Formula & System & Method & Remark & Result \\
\hline
Ge(100)-(2×1), with one Cl on each dimer atom & recoil ejection of Cl from the surface, kick along the outward normal to the Cl atom, which has 1 Cl-Ge bond to the surface and is outermost, 1.28 nm² cell at 0 K, one trajectory after a recoil of 4.043 eV & r2SCAN molecular dynamics & - & normal component of the Cl kinetic energy after 13.19 fs 2.99 eV; normal component of the Cl kinetic energy after 25.24 fs 1.99 eV; normal component of the Cl kinetic energy after 43.66 fs 1.07 eV; normal component of the Cl kinetic energy after 68.14 fs 0.60 eV; normal component of the Cl kinetic energy after 99.4 fs 0.38 eV \\
Si0.5Ge0.5(100)-(2×1):H surface (initially one H per dimer atom) with HCl added at a coverage of 4.9 nm⁻² & recoil ejection of Cl from the surface, 1.22 nm² slab at 0 K, outermost Cl with 1 bond to substrate Si, launched at 4.294 eV along the outward normal, single run & r2SCAN molecular dynamics & - & normal component of the Cl kinetic energy after 10.64 fs 3.69 eV; normal component of the Cl kinetic energy after 23.37 fs 2.48 eV; normal component of the Cl kinetic energy after 38.77 fs 1.23 eV; normal component of the Cl kinetic energy after 80.57 fs 0.05 eV; normal component of the Cl kinetic energy after 131.17 fs 0.02 eV \\
H/Si(111) (initially one H atop each surface Si) with 2.6 × 10¹⁴ cm⁻² of added HCl & recoil ejection of Cl from the surface, 1.15 nm² slab at 0 K, outermost Cl with 1 bond to substrate Si, launched at 3.997 eV along the outward normal, single run & r2SCAN molecular dynamics & - & normal component of the Cl kinetic energy after 12.9 fs 3.43 eV; normal component of the Cl kinetic energy after 23.67 fs 2.55 eV; normal component of the Cl kinetic energy after 39.07 fs 1.37 eV; normal component of the Cl kinetic energy after 65.47 fs 0.32 eV; normal component of the Cl kinetic energy after 98.47 fs 0.29 eV; normal component of the Cl kinetic energy after 212.87 fs 0.15 eV \\
hydroxylated monoclinic HfO2(-111), with 2.3 terminal OH and 2.3 bridging OH per nm², then modified (OH replaced by Cl: 0.8 per nm²) & recoil ejection of Cl from the surface, 1.31 nm² slab at 0 K, outermost Cl with 3 bonds to substrate Hf, launched at 6.254 eV along the outward normal, single run & r2SCAN molecular dynamics & the fragment may still share charge with the slab where its flight was stopped & normal component of the Cl kinetic energy after 8.8 fs 5.75 eV; normal component of the Cl kinetic energy after 19.3 fs 4.88 eV; normal component of the Cl kinetic energy after 28.3 fs 4.29 eV; normal component of the Cl kinetic energy after 38.8 fs 3.79 eV; normal component of the Cl kinetic energy after 50.8 fs 3.38 eV \\